Calculated properties

[RPBE//rev-vdW-DF2] reaction SiH3N(CH3)2* → SiH2N(CH3)2* + H* on Si-terminated PtSi(011) (axes b < a < c) precovered with 3.8 CH3 per nm², 1.58 nm² cell: energy of the transition state less that on the clean surface, both relative to the gas = 0.65 eV
[r2SCAN+rVV10 on rev-vdW-DF2 geometries] (111) face of Ge with one Ge–H bond per top-layer atom, ordered monolayer of the alkyne C8H6 (Ge-H* + R-C≡CH → Ge-CH=CHR*, R = phenyl), 3.61 molecules per nm², 2 per cell (remark: this kind of calculation missed its lab check; such changes were mostly too negative): change in work function on coating (the step in the vacuum level, with no band bending) = -0.83 eV
[B3LYP-D4/C-PCM] fifth transition state in the aqueous cleavage of the Si-N bond of Si(NH2)F2-NHSiH3 (a cluster model of silicon nitride) by HO2⁻ (keeping its O-O bond), 3 further explicit waters, etchant at 1 mol/L, associative path; at this point: Si-N breaks: Si-N distance (bond to the leaving group) = 3.029 Å, magnitude of the imaginary frequency = 47 cm-1
[r2SCAN] V_As near the HfO2/InAs(001) interface (In-terminated InAs), 5.0 Å into the InAs from interface 1, the upper cation-terminated (001) face of InAs against HfO2, at a site bonded to 4 In (remark: one site in one model; one charge is only metastable; the same calculation in HSE06 missed its lab check): transition level above valence band of InAs (+3/+2) = 0.13 eV, transition level above valence band of InAs (+3/+1) = -0.15 eV, transition level above valence band of InAs (+2/+1) = -0.43 eV, transition level above valence band of InAs (+1/0) = 0.54 eV, transition level above valence band of InAs (+1/-1) = 0.41 eV, transition level above valence band of InAs (0/-1) = 0.28 eV
[DD-PBE0 on HSE06 geometries] hexagonal La2O3, substitutional Y impurity at the La site neighboring an O self-interstitial (Y_La–O_i), charge -1, spin 1/2, about Cs symmetry, nucleus: La with 7 O at 2.28 to 2.77 Å, 4.65 Å from the atom with the most spin (remark: this charge is never the stable one): net spin on the atom (in its Voronoi cell) = 0.002 electrons
[PBEsol on r2SCAN+rVV10 geometries] a shorted capacitor of polar (Pca21) Hf0.5Zr0.5O2 (001) between Mo(110) electrodes, 8 cation planes thick, ordered alloy, bcc Mo strained to fit the film, abrupt single-domain model, polarization counted from cubic fluorite, polarized from bottom to top, with one added H atom between cation planes 5 and 6 from the bottom, one per 79 Å², neutral cell (remark: not checked against measurements; includes a change in the film far from the defect): formation energy of the added H (relative to H2 at 0 K, uncorrected) = 1.02 eV
[HSE06] C dangling bond on a C adatom above a subsurface second-layer C, back-bonded to three Si, near the interface of SiO2 with the polar (0001) and (000-1) faces of 4H-SiC, 0.5 Å into the amorphous SiO2 from interface 1, the Si face, (0001), of 4H-SiC against SiO2, total charge +1, reaction: among the atoms of C-H + H in a bond of the channel, a step that breaks C-H, Si-C and Si-H and forms C-Si and C-H (remark: one path at one site in one model; a more direct path may be much lower; this method missed its lab check): energy of the transition state relative to the neutral dangling bond alone, H2 in the gas and a hole at the valence edge of 4H-SiC = -1.03 eV
[HSE06 on r2SCAN geometries] amorphous In2O3, O atom (bonded to 3 In; 3.78 Å from the defect) at an O vacancy holding two H (charge +2; as one H on metal and a hydroxyl; the missing O was bonded to 4 In; nearest metals In at 2.0 Å, In at 2.3 Å, In at 2.4 Å, In at 2.9 Å and In at 4.0 Å) (remark: such values missed their lab check; a learned potential made the glass): quadrupole coupling C_Q of ¹⁷O = 4.21 MHz